Computed values

Compound; Case; Method; Remark; Vacuum level offset ΔE_vac (positive polar face minus negative polar face) [eV]
a free-standing (101) film of 8 cation layers cut from polar orthorhombic (Pca21) HfO2; polar axis c, with 5 H2O taken up on each face per 36 Å² cell; r2SCAN on r2SCAN+rVV10 geometries; "not checked against measurements; it may have no barrier to the lower form; some molecules are loosely bound and turn easily; sensitive to the arrangement of H; only metastable"; -3.03